Relaxed structures from a DFT study of Zr at the coincidence interface of Ru(0001) with Ti-terminated TiN(111)

They can include metastable forms and reference structures, such as a clean host or a free molecule. Learned potentials proposed many of the starting structures, and made any amorphous part.

A slab (N39Ru96Ti52Zr, net moment 8.2 μB), relaxed in r2SCAN with the first 42 atoms held:
188
Lattice="10.8172 0 0 -5.4086 9.368 0 0 0 33.02" pbc="T T F"
N 9.146 0.509 12.517
N 1.241 1.209 12.483
N 4.123 1.935 12.506
N 7.038 2.648 12.53
N -0.829 3.342 12.506
N 2.091 4.081 12.517
N 4.997 4.837 12.53
N -2.904 5.509 12.53
N 5.836 7.718 12.506
N -2.106 8.404 12.517
N 0.021 6.216 12.559
N 2.923 7.017 12.559
N 0.777 9.129 12.559
Ti 0.005 0.037 13.664
Ti 2.873 0.724 13.664
Ti 5.772 1.468 13.702
Ti 8.705 2.208 13.712
Ti 0.844 2.865 13.664
Ti 3.782 3.613 13.712
Ti 6.649 4.331 13.696
Ti -1.25 5.003 13.702
Ti 1.758 5.74 13.688
Ti 4.608 6.523 13.702
Ti -3.357 7.173 13.712
Ti -0.503 7.863 13.688
Ti 2.466 8.76 13.688
Ru 1.241 1.209 15.93
Ru 3.972 1.2 15.915
Ru 6.758 1.179 15.923
Ru 9.415 1.167 15.922
Ru 2.525 3.518 15.922
Ru 5.323 3.512 15.897
Ru -0.117 3.578 15.915
Ru 8.022 3.593 15.897
Ru 3.865 5.813 15.923
Ru 6.602 5.89 15.897
Ru -1.492 6.002 15.923
Ru 5.276 8.216 15.915
Ru -2.811 8.309 15.922
Ru 1.175 5.907 16.024
Ru 2.613 8.171 16.024
Ru -0.067 8.285 16.024
Zr -0.014 6.265 4.348
Ti 10.807 0.004 6.49
Ti 2.913 0.727 6.494
Ti 5.814 1.435 6.491
Ti 8.727 2.174 6.492
Ti 0.811 2.936 6.485
Ti 3.727 3.623 6.49
Ti 6.663 4.335 6.488
Ti -1.227 5.081 6.528
Ti 1.617 5.786 6.531
Ti 4.563 6.49 6.493
Ti -3.292 7.201 6.484
Ti -0.414 7.896 6.534
Ti 2.457 8.623 6.488
N 4.562 0.265 7.623
N 7.481 0.962 7.603
N -0.423 1.69 7.598
N 2.483 2.412 7.597
N 5.4 3.132 7.599
N 8.301 3.833 7.62
N 3.341 5.294 7.622
N 6.24 6.019 7.599
N 4.15 8.176 7.604
N -3.75 8.891 7.597
N 0.408 4.574 7.667
N -1.667 6.731 7.669
N 1.24 7.452 7.671
Ti 9.14 0.488 8.812
Ti 1.239 1.212 8.806
Ti 4.148 1.938 8.822
Ti 7.056 2.639 8.82
Ti -0.847 3.36 8.831
Ti 2.089 4.09 8.829
Ti 4.999 4.815 8.82
Ti -2.926 5.521 8.83
Ti 2.919 6.976 8.837
Ti 5.82 7.694 8.815
Ti -2.095 8.424 8.829
Ti 0.82 9.145 8.838
Ti -0.003 6.252 8.898
N 10.809 0.006 10.06
N 2.903 0.734 10.066
N 5.808 1.452 10.081
N 8.719 2.16 10.071
N 0.824 2.891 10.066
N 3.742 3.621 10.074
N 6.649 4.327 10.078
N -1.259 5.041 10.091
N 1.667 5.776 10.099
N 4.58 6.498 10.077
N -3.33 7.209 10.072
N -0.424 7.937 10.099
N 2.485 8.656 10.087
Ti 4.564 0.241 11.33
Ti 7.47 0.971 11.331
Ti -0.428 1.679 11.32
Ti 2.483 2.415 11.321
Ti 5.387 3.137 11.32
Ti 8.315 3.837 11.32
Ti 0.417 4.566 11.339
Ti 3.327 5.303 11.328
Ti 6.244 6.024 11.323
Ti -1.67 6.722 11.337
Ti 4.152 8.184 11.332
Ti -3.744 8.896 11.321
Ti 1.243 7.456 11.366
Ru -0.113 2.002 18.044
Ru 2.601 1.983 18.045
Ru 6.647 4.332 18.03
Ru -4.182 9.01 18.045
Ru 5.324 1.983 18.056
Ru 8.02 2.008 18.056
Ru 1.228 4.332 18.074
Ru 3.948 4.305 18.056
Ru -1.475 4.36 18.056
Ru 2.587 6.647 18.111
Ru -2.844 6.682 18.056
Ru -0.136 6.691 18.111
Ru 5.274 6.652 18.056
Ru -1.461 9.025 18.073
Ru 1.264 9.026 18.11
Ru 3.949 9.007 18.073
Ru 1.239 1.209 20.157
Ru 3.947 1.216 20.169
Ru 6.659 1.222 20.175
Ru 9.357 1.213 20.168
Ru 2.592 3.543 20.168
Ru 5.301 3.547 20.166
Ru -0.122 3.551 20.169
Ru 7.999 3.557 20.166
Ru -1.484 5.896 20.176
Ru 1.231 5.887 20.196
Ru 3.949 5.875 20.176
Ru 6.641 5.889 20.166
Ru -2.825 8.238 20.168
Ru -0.115 8.245 20.196
Ru 2.6 8.231 20.196
Ru 5.299 8.227 20.169
Ru -0.113 1.991 22.329
Ru 2.588 1.988 22.329
Ru 5.294 1.99 22.333
Ru 8.002 1.992 22.333
Ru -1.468 4.334 22.333
Ru 1.236 4.329 22.33
Ru 3.94 4.328 22.333
Ru 6.645 4.333 22.321
Ru -2.824 6.678 22.333
Ru -0.118 6.674 22.333
Ru 2.59 6.672 22.333
Ru 5.292 6.674 22.333
Ru -4.174 9.019 22.329
Ru -1.471 9.019 22.33
Ru 1.238 9.019 22.333
Ru 3.945 9.018 22.33
Ru 1.236 1.209 24.47
Ru 3.94 1.21 24.47
Ru 6.645 1.211 24.467
Ru 9.35 1.209 24.469
Ru -0.117 3.55 24.47
Ru 2.588 3.551 24.469
Ru 5.294 3.552 24.467
Ru 7.996 3.552 24.467
Ru -1.47 5.893 24.467
Ru 1.236 5.892 24.472
Ru 3.942 5.893 24.467
Ru 6.645 5.892 24.467
Ru -2.82 8.237 24.469
Ru -0.117 8.236 24.472
Ru 2.589 8.236 24.472
Ru 5.294 8.236 24.47
Ru -0.117 1.99 26.514
Ru 2.59 1.992 26.514
Ru 5.295 1.993 26.515
Ru 7.998 1.992 26.515
Ru -1.47 4.332 26.515
Ru 1.236 4.333 26.513
Ru 3.943 4.332 26.515
Ru 6.646 4.333 26.514
Ru -2.82 6.674 26.515
Ru -0.116 6.676 26.513
Ru 2.588 6.672 26.513
Ru 5.296 6.673 26.515
Ru -4.17 9.015 26.514
Ru -1.467 9.017 26.513
Ru 1.24 9.016 26.513
Ru 3.942 9.016 26.513

A slab (N39Ru95Ti52Zr, net moment 8.2 μB), relaxed in r2SCAN with the first 42 atoms held:
187
Lattice="10.8172 0 0 -5.4086 9.368 0 0 0 33.02" pbc="T T F"
N 9.146 0.509 12.517
N 1.241 1.209 12.483
N 4.123 1.935 12.506
N 7.038 2.648 12.53
N -0.829 3.342 12.506
N 2.091 4.081 12.517
N 4.997 4.837 12.53
N -2.904 5.509 12.53
N 5.836 7.718 12.506
N -2.106 8.404 12.517
N 0.021 6.216 12.559
N 2.923 7.017 12.559
N 0.777 9.129 12.559
Ti 0.005 0.037 13.664
Ti 2.873 0.724 13.664
Ti 5.772 1.468 13.702
Ti 8.705 2.208 13.712
Ti 0.844 2.865 13.664
Ti 3.782 3.613 13.712
Ti 6.649 4.331 13.696
Ti -1.25 5.003 13.702
Ti 1.758 5.74 13.688
Ti 4.608 6.523 13.702
Ti -3.357 7.173 13.712
Ti -0.503 7.863 13.688
Ti 2.466 8.76 13.688
Ru 1.241 1.209 15.93
Ru 3.972 1.2 15.915
Ru 6.758 1.179 15.923
Ru 9.415 1.167 15.922
Ru 2.525 3.518 15.922
Ru 5.323 3.512 15.897
Ru -0.117 3.578 15.915
Ru 8.022 3.593 15.897
Ru 3.865 5.813 15.923
Ru 6.602 5.89 15.897
Ru -1.492 6.002 15.923
Ru 5.276 8.216 15.915
Ru -2.811 8.309 15.922
Ru 1.175 5.907 16.024
Ru 2.613 8.171 16.024
Ru -0.067 8.285 16.024
Ti 10.809 0.005 6.503
Ti 2.908 0.729 6.503
Ti 5.818 1.448 6.502
Ti 8.728 2.169 6.502
Ti 0.822 2.892 6.503
Ti 3.737 3.613 6.502
Ti 6.649 4.332 6.499
Ti -1.256 5.054 6.502
Ti 1.656 5.774 6.507
Ti 4.568 6.492 6.502
Ti -3.335 7.213 6.502
Ti -0.422 7.935 6.507
Ti 2.488 8.654 6.507
N 4.569 0.247 7.622
N 7.478 0.968 7.622
N -0.425 1.689 7.617
N 2.49 2.412 7.616
N 5.4 3.132 7.618
N 8.313 3.849 7.618
N 0.41 4.572 7.621
N 3.322 5.296 7.622
N 6.236 6.013 7.618
N -1.669 6.731 7.622
N 1.241 7.454 7.625
N 4.152 8.175 7.621
N -3.75 8.894 7.617
Ti 9.142 0.491 8.828
Ti 1.241 1.209 8.821
Ti 4.154 1.928 8.829
Ti 7.062 2.649 8.828
Ti -0.838 3.372 8.829
Ti 2.078 4.093 8.828
Ti 4.987 4.816 8.828
Ti -2.917 5.53 8.828
Ti -0.003 6.252 8.836
Ti 2.905 6.977 8.836
Ti 5.816 7.695 8.829
Ti -2.088 8.41 8.828
Ti 0.822 9.133 8.836
N 10.809 0.006 10.068
N 2.907 0.728 10.068
N 5.812 1.45 10.081
N 8.722 2.166 10.074
N 0.824 2.892 10.068
N 3.738 3.619 10.074
N 6.649 4.332 10.078
N -1.254 5.047 10.08
N 1.66 5.777 10.089
N 4.573 6.498 10.081
N -3.329 7.209 10.074
N -0.421 7.93 10.089
N 2.484 8.656 10.089
Ti 4.563 0.242 11.334
Ti 7.467 0.97 11.332
Ti -0.428 1.68 11.322
Ti 2.483 2.419 11.323
Ti 5.387 3.137 11.324
Ti 8.314 3.835 11.324
Ti 0.417 4.569 11.334
Ti 3.329 5.304 11.333
Ti 6.247 6.022 11.325
Ti -1.666 6.72 11.333
Ti 4.151 8.183 11.334
Ti -3.742 8.895 11.322
Ti 1.241 7.454 11.361
Ru -0.113 2.005 18.049
Ru 6.645 4.333 18.028
Ru -4.182 9.009 18.042
Ru 2.603 1.983 18.05
Ru 5.324 1.982 18.059
Ru 8.019 2.008 18.063
Ru 1.226 4.332 18.079
Ru 3.951 4.306 18.054
Ru -1.472 4.359 18.062
Ru 2.588 6.648 18.108
Ru -2.845 6.684 18.052
Ru -0.134 6.692 18.116
Ru 5.274 6.653 18.059
Ru -1.46 9.026 18.075
Ru 1.262 9.027 18.113
Ru 3.949 9.006 18.071
Ru 1.246 1.206 20.148
Ru 3.947 1.215 20.176
Ru 6.658 1.221 20.183
Ru 9.35 1.21 20.159
Ru 2.598 3.538 20.16
Ru 5.3 3.547 20.169
Ru -0.123 3.552 20.197
Ru 7.991 3.554 20.157
Ru -1.484 5.906 20.167
Ru 1.228 5.896 20.187
Ru 3.951 5.878 20.175
Ru 6.637 5.891 20.165
Ru -2.826 8.239 20.169
Ru -0.116 8.246 20.203
Ru 2.599 8.231 20.199
Ru 5.298 8.224 20.169
Ru -0.113 1.952 22.286
Ru 2.575 1.996 22.337
Ru 5.294 1.992 22.339
Ru 8.013 2.001 22.339
Ru 1.268 4.349 22.29
Ru 3.94 4.328 22.334
Ru 6.644 4.332 22.322
Ru -1.501 4.354 22.289
Ru -2.824 6.679 22.334
Ru -0.118 6.661 22.34
Ru 2.588 6.672 22.334
Ru 5.291 6.675 22.349
Ru -4.174 9.02 22.33
Ru -1.473 9.018 22.337
Ru 1.238 9.019 22.34
Ru 3.944 9.02 22.332
Ru 1.265 1.167 24.495
Ru 3.936 1.213 24.475
Ru 6.65 1.214 24.474
Ru 9.32 1.167 24.491
Ru 2.64 3.549 24.493
Ru 7.943 3.549 24.49
Zr -0.117 3.551 24.548
Ru 5.293 3.562 24.486
Ru -1.493 5.941 24.49
Ru 1.258 5.94 24.495
Ru 3.936 5.89 24.484
Ru 6.651 5.89 24.483
Ru -2.828 8.233 24.487
Ru -0.117 8.232 24.478
Ru 2.597 8.231 24.491
Ru 5.294 8.244 24.486
Ru 2.593 1.991 26.526
Ru 5.295 1.982 26.526
Ru 7.992 1.99 26.527
Ru 3.947 4.332 26.541
Ru 6.641 4.332 26.54
Ru -2.819 6.68 26.54
Ru -0.118 6.682 26.525
Ru 2.592 6.677 26.54
Ru 5.295 6.674 26.527
Ru -4.167 9.011 26.54
Ru -1.456 9.024 26.523
Ru 1.229 9.023 26.524
Ru 3.941 9.013 26.539
Ru -0.117 1.904 26.609
Ru -1.542 4.373 26.609
Ru 1.311 4.378 26.609

A slab (N39Ru96Ti52Zr, net moment 3.8 μB), relaxed in r2SCAN with the first 42 atoms held:
188
Lattice="10.8172 0 0 -5.4086 9.368 0 0 0 33.02" pbc="T T F"
N 9.146 0.509 12.517
N 1.241 1.209 12.483
N 4.123 1.935 12.506
N 7.038 2.648 12.53
N -0.829 3.342 12.506
N 2.091 4.081 12.517
N 4.997 4.837 12.53
N -2.904 5.509 12.53
N 5.836 7.718 12.506
N -2.106 8.404 12.517
N 0.021 6.216 12.559
N 2.923 7.017 12.559
N 0.777 9.129 12.559
Ti 0.005 0.037 13.664
Ti 2.873 0.724 13.664
Ti 5.772 1.468 13.702
Ti 8.705 2.208 13.712
Ti 0.844 2.865 13.664
Ti 3.782 3.613 13.712
Ti 6.649 4.331 13.696
Ti -1.25 5.003 13.702
Ti 1.758 5.74 13.688
Ti 4.608 6.523 13.702
Ti -3.357 7.173 13.712
Ti -0.503 7.863 13.688
Ti 2.466 8.76 13.688
Ru 1.241 1.209 15.93
Ru 3.972 1.2 15.915
Ru 6.758 1.179 15.923
Ru 9.415 1.167 15.922
Ru 2.525 3.518 15.922
Ru 5.323 3.512 15.897
Ru -0.117 3.578 15.915
Ru 8.022 3.593 15.897
Ru 3.865 5.813 15.923
Ru 6.602 5.89 15.897
Ru -1.492 6.002 15.923
Ru 5.276 8.216 15.915
Ru -2.811 8.309 15.922
Ru 1.175 5.907 16.024
Ru 2.613 8.171 16.024
Ru -0.067 8.285 16.024
Zr 0.001 6.263 4.351
Ti 10.809 0.004 6.484
Ti 2.91 0.726 6.492
Ti 5.814 1.43 6.491
Ti 8.73 2.172 6.491
Ti 0.809 2.936 6.479
Ti 3.725 3.626 6.49
Ti 6.668 4.336 6.488
Ti -1.227 5.082 6.536
Ti 1.618 5.785 6.541
Ti 4.564 6.493 6.491
Ti -3.29 7.202 6.477
Ti -0.412 7.896 6.542
Ti 2.457 8.62 6.482
N 4.561 0.264 7.62
N 7.481 0.962 7.601
N -0.423 1.689 7.597
N 2.484 2.412 7.596
N 5.401 3.132 7.595
N 8.303 3.833 7.616
N 3.341 5.294 7.62
N 6.239 6.018 7.597
N 4.151 8.177 7.602
N -3.751 8.892 7.596
N 0.409 4.574 7.67
N -1.667 6.731 7.671
N 1.241 7.453 7.675
Ti 9.139 0.487 8.81
Ti 1.239 1.214 8.803
Ti 4.151 1.936 8.821
Ti 7.057 2.643 8.819
Ti -0.847 3.36 8.832
Ti 2.089 4.09 8.831
Ti 4.996 4.814 8.819
Ti -2.925 5.522 8.831
Ti 2.92 6.975 8.839
Ti 5.822 7.694 8.812
Ti -2.094 8.424 8.83
Ti 0.82 9.145 8.841
Ti -0.003 6.252 8.897
N 10.809 0.006 10.058
N 2.903 0.735 10.065
N 5.809 1.453 10.08
N 8.719 2.16 10.071
N 0.824 2.89 10.065
N 3.743 3.62 10.073
N 6.648 4.327 10.077
N -1.259 5.04 10.091
N 1.668 5.775 10.1
N 4.58 6.498 10.077
N -3.33 7.21 10.071
N -0.424 7.938 10.1
N 2.485 8.656 10.086
Ti 4.564 0.241 11.332
Ti 7.47 0.971 11.33
Ti -0.427 1.678 11.319
Ti 2.484 2.415 11.32
Ti 5.387 3.137 11.319
Ti 8.315 3.837 11.322
Ti 0.417 4.565 11.34
Ti 3.328 5.303 11.33
Ti 6.244 6.024 11.322
Ti -1.67 6.722 11.338
Ti 4.152 8.185 11.331
Ti -3.744 8.895 11.32
Ti 1.244 7.456 11.367
Ru -0.113 2.003 18.044
Ru 2.601 1.983 18.045
Ru 6.647 4.332 18.031
Ru -4.182 9.01 18.045
Ru 5.324 1.984 18.056
Ru 8.02 2.008 18.056
Ru 1.228 4.332 18.074
Ru 3.948 4.306 18.056
Ru -1.475 4.361 18.056
Ru 2.587 6.647 18.111
Ru -2.844 6.682 18.056
Ru -0.136 6.691 18.111
Ru 5.274 6.652 18.056
Ru -1.461 9.025 18.073
Ru 1.264 9.026 18.11
Ru 3.949 9.007 18.073
Ru 1.238 1.209 20.157
Ru 3.947 1.216 20.169
Ru 6.659 1.222 20.175
Ru 9.357 1.214 20.168
Ru 2.592 3.543 20.168
Ru 5.301 3.547 20.166
Ru -0.122 3.551 20.169
Ru 7.999 3.558 20.166
Ru -1.484 5.896 20.176
Ru 1.231 5.887 20.196
Ru 3.949 5.875 20.176
Ru 6.641 5.889 20.166
Ru -2.825 8.238 20.168
Ru -0.115 8.245 20.196
Ru 2.6 8.231 20.196
Ru 5.299 8.228 20.169
Ru -0.113 1.992 22.329
Ru 2.588 1.988 22.329
Ru 5.294 1.99 22.333
Ru 8.002 1.992 22.333
Ru -1.468 4.334 22.333
Ru 1.236 4.329 22.33
Ru 3.94 4.329 22.333
Ru 6.645 4.333 22.321
Ru -2.824 6.678 22.333
Ru -0.118 6.675 22.333
Ru 2.59 6.673 22.333
Ru 5.292 6.674 22.333
Ru -4.174 9.019 22.329
Ru -1.471 9.019 22.33
Ru 1.238 9.019 22.333
Ru 3.945 9.018 22.331
Ru 1.236 1.21 24.47
Ru 3.94 1.211 24.47
Ru 6.645 1.211 24.467
Ru 9.35 1.209 24.469
Ru -0.117 3.55 24.47
Ru 2.587 3.551 24.469
Ru 5.294 3.552 24.468
Ru 7.996 3.552 24.468
Ru -1.47 5.893 24.467
Ru 1.236 5.893 24.472
Ru 3.942 5.893 24.467
Ru 6.645 5.893 24.468
Ru -2.82 8.237 24.469
Ru -0.117 8.236 24.472
Ru 2.589 8.236 24.472
Ru 5.294 8.236 24.47
Ru -0.116 1.99 26.514
Ru 2.59 1.992 26.514
Ru 5.295 1.994 26.515
Ru 7.998 1.992 26.515
Ru -1.47 4.332 26.515
Ru 1.236 4.333 26.513
Ru 3.942 4.333 26.515
Ru 6.646 4.333 26.514
Ru -2.82 6.674 26.515
Ru -0.116 6.677 26.513
Ru 2.588 6.673 26.513
Ru 5.296 6.673 26.515
Ru -4.17 9.015 26.514
Ru -1.466 9.018 26.514
Ru 1.24 9.017 26.513
Ru 3.942 9.016 26.513
